Computed values

[DFT-HSE06] NbRu5NiAl5 [I-4m2]: ΔHf = -0.88 eV atom⁻¹
[DFT-PBEsol] MnGaAl3 [Imma], -0.75% biaxial strain in the (001) plane: density of electronic states g(E) within roughly 0.2 eV on either side of the Fermi level = 0.435 states/eV per atom, electron spin polarization in an energy window around EF = -3.33 %, largest local magnetic moment (spin contribution) = 0.612 μ_B, elastic strain energy = 1.459 meV/atom, ⟨σ∥⟩ (tension positive) = -1.991 GPa